We ran PBEsol on HSE06 geometries on Pd_Si in Si (charge +1, spin 1/2, about C3v symmetry, nucleus: Si with 4 Si at 2.35 to 2.36 Å, 5.85 Å from the atom with the most spin, mean of 3 alike) and found that its Voronoi spin population of the atom is 0.013 electrons.